Calculated properties

Formula & Symmetry & System & expt. & Theory & Remark & Result \\
\hline
MgTa4InC2 & P-6m2 & - & - & vdW-DF-cx & - & electronic density of states near the Fermi level (within about 0.2 eV) 0.417 states/eV per atom \\
PtV₂Ge₄ & R3̄m, No. 166 & - & - & r2SCAN & - & electronic density of states near the Fermi level (within about 0.2 eV) 0.584 states/eV per atom; electron spin polarization in an energy window around EF 25.66 %; maximum local spin moment 1.704 Bohr magnetons \\
Sc₆In₂ON & P4/mmm, No. 123 & - & - & LDA & - & electronic density of states near the Fermi level (within about 0.2 eV) 0.569 states/eV per atom \\
La₂CrRu₃P₄ & P4̄m2, No. 115 & - & - & optB88-vdW & doubtful & electronic density of states near the Fermi level (within about 0.2 eV) 0.652 states/eV per atom \\
Al2W3 & R-3m & - & - & PBEsol & - & electronic density of states near the Fermi level (within about 0.2 eV) 0.547 states/eV per atom \\
Pd₂Ga & I4/mcm, No. 140 & - & - & r2SCAN & - & electronic density of states near the Fermi level (within about 0.2 eV) 0.367 states/eV per atom \\
Cu₃BiTe₄ & P4̄3m, No. 215 & - & - & HSE06 & - & electronic density of states near the Fermi level (within about 0.2 eV) 0.334 states/eV per atom \\
Ni₂B & I4/mcm, No. 140 & uniaxial strain ∥ [001]: +0.5% & - & AM05 & - & electronic density of states near the Fermi level (within about 0.2 eV) 0.611 states/eV per atom \\
HgSnZnSe₃ & P3m1, No. 156 & - & - & HSE06 & - & electronic density of states near the Fermi level (within about 0.2 eV) 0.158 states/eV per atom \\
UPSe & P4/nmm, No. 129 & - & ordered moment 1.4 μB (ZrSiS type, for U) & PBEsol & - & electronic density of states near the Fermi level (within about 0.2 eV) 1.950 states/eV per atom; electron spin polarization in an energy window around EF 80.05 %; maximum local spin moment 1.819 Bohr magnetons \\
Fe3CoMnNi & P4mm & -0.8% biaxial strain in the (001) plane & - & PBEsol+SOC & - & electronic density of states near the Fermi level (within about 0.2 eV) 1.363 states/eV per atom; maximum local spin moment 2.698 Bohr magnetons; magnitude of the largest atomic orbital magnetic moment 0.067 Bohr magnetons \\
Mg₃Y₄Fe₂ & P2/m, No. 10 & - & - & r2SCAN & - & electronic density of states near the Fermi level (within about 0.2 eV) 0.782 states/eV per atom; electron spin polarization in an energy window around EF -7.58 %; arithmetic mean of the Voigt and Reuss shear moduli 23.90 GPa; Young's modulus E in the Hill approximation 60.94 GPa; maximum local spin moment 2.317 Bohr magnetons; VRH Poisson's ratio 0.275 \\